Computed values

platinum monoboride [P63/mmc]
functional: vdW-DF3-opt1
N(E) within ~0.2 eV of EF: 0.469 states/eV per atom
mean magnitude of the group velocity on the Fermi surface: 5.555 10⁵ m/s

In2Al2PAs3 [Cm]
functional: r2SCAN+D3(BJ)+SOC
calculated bandgap energy: 1.41 eV

K2GaBiO4 [P2/m]
functional: DFT (PBEsol)
transverse wave speed cT in a polycrystalline solid: 2.628 km/s
elastic Debye temperature θD: 356.6 K

Ta5W [P2/m]
functional: DFT (r2SCAN)
N(E) within ~0.4 eV of EF: 1.091 states/eV per atom
maximum zone-centre vibrational frequency of the computational cell: 177.4 cm⁻¹

beta-mercury sulfide, uniaxially strained by +1% along [001]
functional: DFT (PBEsol)
wavenumber of the lowest-lying optical phonon at the Brillouin zone centre (negative if imaginary): 173.7 cm⁻¹

CaScCu2Pb2 [P-3m1]
functional: DFT (r2SCAN)
mean atomic volume: 22.2 Å^3/atom

Ca4MgTe5 [Immm]
functional: DFT (PBEsol)
remark: doubtful
conduction-band effective mass: 0.35 mₑ

Pb4SSe2Te [P2/m], biaxially strained by -1.6% in the (001) plane
functional: mBJ
calculated bandgap energy: 0.56 eV